First-principles data

amorphous SiO₂ surface bearing 4.1 OH groups per nm², reaction O-H* + TaCl5 → O-TaCl4* + HCl at a full inhibitor layer of (dimethylamino)trimethylsilane (bound by SiMe3(NMe2) + H* → SiC3H9* + C2H7N; 2.8 per nm²), less one molecule per cell,, slab cell with a surface area of 1.45 nm²
functional: optB88-vdW//r2SCAN+rVV10
remark: not checked against measurements; one patch of a glass that a learned potential made; the slab has a lower form
ΔE_TS (vs. separated reactants): -0.10 eV
reaction barrier from the adsorbed state: 0.82 eV
ΔE_TS, inhibited minus uninhibited surface, each at its best site: 0.38 eV
final-state energy with products adsorbed, relative to reactants at infinite separation: -0.59 eV
reaction energy from the separated reactants to the separated products: -0.19 eV

one absorbed water molecule (undissociated or split into a hydroxyl pair) in an amorphous oxide with cation ratio In:Ga:Zn = 2:3:1, at a site beside a void where it rests at charge 0 as two hydroxyls, with O bonded to Ga at 1.85 Å, Ga at 2.09 Å, and O bonded to Ga at 1.91 Å, Zn at 2.09 Å
functional: HISS
remark: a learned potential made the glass; not checked against measurements, and a related check on crystals missed; one site in one model
total energy of the two-hydroxyl configuration minus that of the molecular configuration: -0.63 eV

the gas-phase reaction Mo(MeCp)(CO)(NO) + Si(NH2)4 → MoH(NHSi(NH2)3)(MeCp)(CO)(NO), second reactant: a molecular model of an amino group; surface modeled: silicon nitride
functional: transition-state theory with Eckart tunneling on PW6B95-D3(BJ)//ωB97X-D3(BJ)
remark: not checked against measurements; the pair may be trapped as a complex
base-10 logarithm of the limiting high-pressure rate constant k_∞ in cm³ molecule⁻¹ s⁻¹ at 100 °C: -14.8
base-10 logarithm of the limiting high-pressure rate constant k_∞ in cm³ molecule⁻¹ s⁻¹ at 200 °C: -14.9
base-10 logarithm of the limiting high-pressure rate constant k_∞ in cm³ molecule⁻¹ s⁻¹ at 300 °C: -14.9
base-10 logarithm of the limiting high-pressure rate constant k_∞ in cm³ molecule⁻¹ s⁻¹ at 400 °C: -14.9

(0001) face of beta-Si₃N₄ carrying 6.0 NH₂ and 6.0 NH groups per square nanometer, etch step (*N)2SnF2 + HCl(g) → (*N)SnClF2 + *NH (HCl breaking the Sn-N back bond; once the site has reacted with 1 HF; Sn in place of the reacting Si atom; the site also has a dative bond to *NH2), 1.50 nm² slab model
functional: transition-state theory on HSE06-D3(BJ)//r2SCAN+rVV10
remark: r2SCAN+rVV10 missed its lab check on barriers; a higher saddle may lie on the way; a lower adsorbed state, with the proton already passed, may exist; a proton is already shared or passed in the adsorbed state
log10 of the rate constant in s⁻¹ for reaction from the adsorbed state at 25 °C: -36.3
log10 of the rate constant in s⁻¹ for reaction from the adsorbed state at 250 °C: -15.3
log10 of the rate constant in s⁻¹ for reaction from the adsorbed state at 600 °C: -4.1

the gas-phase dissociative electron attachment e⁻ + HCHO → HCO + H⁻
functional: CCSD(T)//ωB97X-D3(BJ)
remark: not checked against measurements
thermodynamic energy threshold E_thr at 0 K: 3.01 eV

gaseous hydroxytrimethylsilane (SiMe3(OH)), Si atom (bonded to O and 3 C), isolated molecule
functional: HSE06 ΔSCF on r2SCAN+rVV10 geometries
vacuum-referenced Si 2p3/2 core-level binding energy calibrated against one experimental peak: 106.50 eV
silicon 2p3/2 core-electron binding energy shift (ΔCEBE) from Si bonded to 4 H in gaseous SiH₄: -0.60 eV

gaseous SbO(OH)2⁻, singlet, anion of: dihydroxooxoantimony
functional: ωB97X-D3(BJ)
shortest center-to-ligand Sb-O distance: 1.842 Å
center-to-ligand d_max(Sb–O): 2.014 Å
smallest angle subtended at antimony by two bonded oxygen atoms: 97 °
largest O–Sb–O bond angle: 98 °

Sn-for-W substitution in a freestanding 2H-phase WS₂ monolayer
functional: rev-vdW-DF2
remark: a lower bound, as the guest's own compounds aren't counted; not checked against measurements
neutral defect formation energy under W-rich conditions, with μ_Sn referenced to α-Sn: 5.38 eV
neutral defect formation energy under S-rich conditions, with μ_Sn referenced to α-Sn: 2.89 eV

O-site vacancy in 1:1 In:Zn amorphous oxide (cation atomic ratio)
functional: DD-PBE0
remark: a learned potential made the glass; may be too deep; leaves out levels buried in the valence band; some of its traps are shallow in r2SCAN, and may ionise in a larger cell
site-to-site spread (SD) of the occupied defect Kohn-Sham eigenvalue, charge state 0: 0.39 eV

Cu (Fm-3m), adsorbed atomic Se on the (111) surface, unreconstructed, with the A step (close-packed, with a square microfacet), on the vicinal (557) surface with terraces 12.4 Å wide, one Se per 7.6 Å of step, with Se at the step, bonded to 2 Cu of the step's edge, 2 Cu of the step's foot and 1 Cu of the terrace
functional: r2SCAN+rVV10 on rescaled PBEsol geometries
remark: not checked against measurements
energy relative to the most stable terrace site: -0.52 eV

GaN (wurtzite), Zn content 8.33% and Hf content 8.33% of cation sites, zero external stress, single Ga₄₀Zn₄Hf₄N₄₈ SQS cell, lowest-lying free (unconstrained) switching path found, 48-f.u. cell
functional: HSE06 on r2SCAN+rVV10 geometries
remark: not checked against measurements
polarisation switching barrier: 93.0 meV per formula unit

gas-phase reaction Ge(iBu)4 → Ge(iBu)3 + iBu
functional: a collision-limit estimate on PBE0-D3(BJ)
remark: not checked against measurements
log10 of the upper-bound first-order rate constant (s⁻¹) in the high-pressure limit at 200 °C: -12.2
log10 of the upper-bound first-order rate constant (s⁻¹) in the high-pressure limit at 300 °C: -6.1
log10 of the upper-bound first-order rate constant (s⁻¹) in the high-pressure limit at 400 °C: -1.9

the (20-25)[1-210] symmetric tilt grain boundary in hcp Os
functional: r2SCAN
remark: this method missed its lab check; a lower structure may exist; may depend on the cell's size
grain boundary formation energy: 1.959 J/m2
interfacial excess volume per unit area: 0.20 Å

3-layer H-MoTe₂ slab in the AbA/CaC/AbA configuration, registry given bottom first, anions in caps, symmetric dual-gate FET doping, electronic T = 300 K, frozen ions, top-minus-bottom vacuum offset with both sides extrapolated to the slab center (halfway between the outermost atoms)
functional: LDA
remark: the same calculation in r2SCAN+rVV10 missed its lab check
ΔV at n_h = 3×10¹³ cm⁻²: 0.0 mV
ΔV at n_h = 1×10¹³ cm⁻²: 0.0 mV
ΔV at n_h = 0.3×10¹³ cm⁻²: 0.0 mV
ΔV (undoped): 0.0 mV
electrostatic potential difference across the stack at an electron concentration of 0.3×10¹³ cm⁻²: 0.0 mV
electrostatic potential difference across the stack at an electron concentration of 1×10¹³ cm⁻²: 0.0 mV

ferroelectric orthorhombic zirconium dioxide, Mo_Zr
functional: r2SCAN
nearest-neighbor Mo-O distance (charge state -1): 2.07 Å
off-centre displacement of the Mo atom at charge -1: 0.26 Å
nearest-neighbor Mo-O distance (charge state -2): 2.08 Å
off-centre displacement of the Mo atom at charge -2: 0.47 Å
nearest-neighbor Mo-O distance (charge state -3): 2.07 Å
off-centre displacement of the Mo atom at charge -3: 0.65 Å

a-HfO₂ with an areal fluorine density of 6.7×10¹⁴ cm⁻², reaction Hf(py)* + pyridine(g) → Hf(py)2* (py = pyridine) at a top Hf atom (originally bonded to 5 F and 1 O), A = 1.19 nm² per surface cell
functional: HSE06-D3(BJ)//r2SCAN+rVV10
remark: not checked against measurements; a state may be metastable; one patch of a glass that a learned potential made; the surface is metastable, as it has a lower form
ligand uptake energy (negative = exothermic): -1.20 eV

zinc-blende Si₀.₅Ge₀.₅, N_Si, an ordered alloy, charge 0, Td symmetry, atom: the defect's N, with 4 Ge as neighbours
functional: r2SCAN
remark: the cell may be too small; may depend on the cell's size and k-points
on-site force constant along the stiffest axis (all other atoms fixed): 6.53 eV/Å²
middle eigenvalue of the on-site force-constant matrix with all other atoms held fixed: 6.53 eV/Å²
self-force constant along the softest principal axis with the rest of the lattice frozen: 6.52 eV/Å²

amorphous indium gallium oxide with an atomic In:Ga ratio of 1:1, In atom (neighbours O at 2.08, 2.14, 2.26, 2.33 and 2.41 Å; H at 1.78 Å; nearest metal Ga at 2.92 Å; 1.78 Å from the defect) at interstitial H (charge -1; as H on metal; nearest metals In at 1.8 Å, Ga at 2.1 Å, In at 2.3 Å, Ga at 3.3 Å and In at 3.4 Å)
functional: LAK ΔSCF on r2SCAN geometries
remark: not checked against measurements; a learned potential made the glass; usually not the lowest form at this charge; without the cell's charged background, about 0.2 eV higher per unit of positive charge
In 3d BE shift vs. mean In BE of the defect-free film: -0.44 eV

Hf in place of Al at the 180° domain wall on (21-30) in wurtzite AlN, an IDB* with a kink every 2½ cells, whose step moves those kinks, at +4% biaxial strain across the polar axis, charge +1, one defect per 83 Å² of wall
functional: r2SCAN+rVV10
remark: not checked against measurements
energy barrier for moving the defect-free domain wall over the same wall area: 0.665 eV

threefold-coordinated Si atom bonded to two Si and one O near the interface in HfO₂ on Si(001) with a nitrided SiO₂ interlayer, 0.4 Å inside the Si from interface 4, where its bottom (001) surface meets SiO₂
functional: TASK
remark: one site in one model; the same calculation in HSE06 failed its lab check
effective electron correlation energy, U_eff, of the defect in charge state 0: 0.99 eV

InGaZnO4 (R3m) with Ta on 25% of the In sites (3.1×10²¹ cm⁻³), crystal with Ga and Zn in separate layers, periodic array of neutral dopants, at the undoped r2SCAN lattice, no spin-orbit coupling
functional: TASK on r2SCAN geometries
remark: not checked against measurements; the band is ill-defined, so it's taken as rigid; the Fermi level is uncertain; dopant states pin the Fermi level, so the carrier count is an estimate
Fermi level position with respect to the conduction band edge (E_F − E_c): 1.683 eV

rutile cell of 16 TiO₂ formula units with 2 Ti replaced with Bi and 1 O atom removed, lowest-energy configuration found, relaxed to zero stress, space group Cm, parent rutile axes with a ≤ b
functional: r2SCAN+rVV10
remark: not checked against measurements; the rutile cell can't hold a distortion that may lower it; the cell is polar, so this may be a frozen ferroelectric's response; undoped rutile TiO2 comes out much too soft; includes local shifts around the defects
ionic polarisation using formal charges: 7.5 μC/cm²

pair of neutral He and Ca atoms in vacuum, lowest electronic state found, head-on collision, vs. center-of-mass energy
functional: scalar-relativistic CCSD(T)
remark: not checked against measurements
closest-approach distance at 1000 eV: 0.2023 Å
closest-approach distance at 3000 eV: 0.1027 Å

originally adsorbate-free Si(100) with buckled dimer rows in p(2×2) order, with 13.5 Br nm⁻² added by adsorption, A = 1.18 nm² per surface cell
functional: r2SCAN+rVV10
remark: a rebuilt layer, which a real surface needn't reach
broken back-bond count per simulation cell: 9